Computed values

| Compound | Space group | System | Functional | Remark | Photon energy at which absorption reaches 1 per μm [eV] |
|---|---|---|---|---|---|
| rhombohedral K3Au3BiSb | R3m, rhombohedral | - | r2SCAN+rVV10 with independent particles and r2SCAN+rVV10's gap, where absorption reaches 1 per μm | - | 1.08 |
| zinc blende Sn0.5Si0.5 | - | - | r2SCAN+rVV10 with independent particles and G0W0's gap, where absorption reaches 1 per μm | by direct transitions alone, 0.33 eV above the indirect gap | 1.49 |
| monoclinic Ba2ZnO2I2 | C2/m, monoclinic | gap: HSE06, wavelength: 589, thickness: 500 | r2SCAN+rVV10 with independent particles and HSE06's gap, where absorption reaches 1 per μm | by direct transitions alone, 0.08 eV above the indirect gap | 4.92 |
| K3NbS4 | I-43m | - | r2SCAN with independent particles and HSE06's gap, where absorption reaches 1 per μm | - | 3.12 |